IrO6Ru2, slab cut parallel to the (0001) plane, about 8 Å thick ({111} on the underlying cubic axes), with Se for the outermost O
functional: hybrid DFT (HSE06)
remark: doubtful: the cells may be in different spin or electronic states, so their differences needn't come from the stated change
electron work function: 5.31 eV

(1 0 1) BNi2Rh4Ti2 surface (I4/mmm, #139), 4.4 Å film
functional: DFT-PBEsol
electron work function: 5.19 eV